DFT results

ωB97X-D3(BJ) predicts that the reactant complex of the gas-phase oxidative addition Ru(tmm)(CO)2 + HI → RuH(tmm)I(CO)2 (singlet; tmm: trimethylenemethane) has an entropy with respect to the infinitely separated reactants (298 K, 1 bar) of -132.8 J/(mol K) and a sum of Hirshfeld charges on the atoms of the first reactant of -0.19 e.
r2SCAN-D4//ωB97X-D3(BJ) gives gaseous Sn(allyl)Cl3 (name: (allyl)trichlorotin) (remark: not checked against measurements; not a one-electron transition, so may not be a spectrum's first strong band) an anion vertical detachment energy (anion consists of loosely bound fragments) of 4.15 eV.
RPBE-D3//r2SCAN+rVV10 gives trisilylamine adsorbed on fluorinated monoclinic HfO2(-111), with 18.3 F per nm² (coverage 0.76 × 10¹⁴ cm⁻², molecular state) (remark: not checked against measurements; the surface is metastable, as it has a lower form; a bond of the surface opens) an electronic adsorption energy ΔE_ads, exothermic negative of -0.54 eV.
HSE06-D3(BJ)//r2SCAN+rVV10 predicts that the reaction La(acnac)* + 2 F* → La vacancy + LaF2(acnac)(g) (acnac = 4-iminopent-2-en-2-olate) at a top La atom (originally bonded to 9 F) on LaF3(0001) slab (1.33 nm² supercell) (remark: not checked against measurements) has a desorption energy of the etching product of 5.70 eV.
r2SCAN+rVV10 gives the band of the bend of SiH bonded to three Si (8 modes per cell) at the reacting site after the step Si-H* + Hf(NEtMe)4 → Si-Hf(NEtMe)3* + HNEtMe on Si(111), with one H on each top Si atom (1.2 nm² cell) (remark: the product may have lower forms) a lowest harmonic frequency in the band of 605 1/cm and a maximum harmonic wavenumber among the band's modes of 646 1/cm.
r2SCAN+rVV10 predicts that Sb single atom on pristine 1H-phase MoS2 monolayer, free-standing (adsorbed state, relaxed) has a Bader charge on the Sb atom of 0.29 e, a Hirshfeld-partitioned spin magnetization on Sb of 0.86 Bohr magnetons, a total spin magnetic moment of 1 Bohr magnetons and a d_min(Sb–S) of 2.39 angstrom.
rev-vdW-DF2 gives the band of the Al-F stretch of F bonded to Al (the lower in wavenumber of 2 such; 2 modes per cell) on amorphous Al2O3 with 7.2 F per nm² (1.1 nm² cell) (remark: not checked against measurements; one small patch, and a learned potential made the glass) a per-cell infrared absorption intensity for light polarized normal to the surface of 40 km/mol.
r2SCAN meta-GGA gives tetragonal (P42/nmc) HfO2 with Pr on 6.25% of the cation sites and compensating vacancies on 1.56% of the O sites (stress-free, one quasi-random Hf30Pr2O63 cell) (remark: the same calculation in r2SCAN+rVV10 missed its lab check; the tetragonal cell is distorted, and is tetragonal only on average; the cell is held, and may deform if free; linear only in small fields) an average clamped static dielectric constant of 36.4, a lowest eigenvalue of the clamped static dielectric tensor of 20.0, an intermediate principal static dielectric constant at constant strain of 37.8 and a highest principal static relative permittivity at constant strain of 51.5.